Simulation summary

r²SCAN+rVV10 gives the reaction N2H4 → NH2* + NH2* (dissociative adsorption) on bare Rh(111) facet (0.99 nm² surface cell) (remark: r2SCAN+rVV10's magnetism here may be an artefact) a N-N distance at the transition state (a bond that the reaction breaks) of 2.05 Å and a lower bound on the transition state's imaginary frequency of 274 cm-1.